First-principles data

Q: What does HSE06 on r²SCAN geometries give for an In atom (bonded to 5 O at 2.09 to 2.21 Å) in amorphous InGaZnO4 of low density (4.75 g/cm³) (defect-free, quenched sample 3) (remark: such values missed their lab check, which had only other elements; a learned potential made the glass)?
A: The quadrupole coupling constant C_Q of ¹¹⁵In is 181 MHz.